SiCl adsorbed on Si-terminated Mo3Si(110) precovered with 8.9 C per nm², 1.35 nm² of surface per periodic cell; optB88-vdW//rev-vdW-DF2 (remark: the same calculation in rev-vdW-DF2 missed its lab check on clean surfaces; the surface itself rearranges; the layer rearranges into a higher form than its reference, and a lower one may exist; may include a further rebuilding of the surface; the clean surface was searched harder than the layer); E_ads − E_ads(clean surface), positive if weaker: 0.62 eV
fluorine-passivated Si(100)-2×1 surface with one fluorine atom on each dimer atom, etch step (*Si)2(*SiF)SiF + F2(g) → (*Si)2SiF2 + *SiF2 (F2 breaking the Si-Si dimer bond; doped with P; P in place of a subsurface Si, two bonds from the site), computational cell spanning 1.18 nm² in the surface plane; RPBE//r2SCAN+rVV10 (remark: not checked against measurements; a state is metallic, and so sensitive to the k-mesh; for very heavy doping, and the dopant's effect is uncertain by about 0.1 eV); reaction energy from separated reactants to product: -7.12 eV
acid ionization [B(C2O4)(OH)(H2O)](aq) ⇌ H⁺(aq) + [B(C2O4)(OH)2]⁻(aq), ligand, in any protonation state: oxalate; r2SCAN-D4/SMD//B3LYP-D4 with 12 explicit outer waters (remark: the same calculation in ωB97M-V/SMD missed its lab check; the method's mean absolute error on like measurements is 2.6 log units; a species often fell apart among outer waters); ionisation constant pKa at 25 °C: 0.9
cubic ZnTe (zinc telluride) (F-43m, cubic), Zn-site Rh (Rh_Zn); HSE; lowest stable charge state: -1 e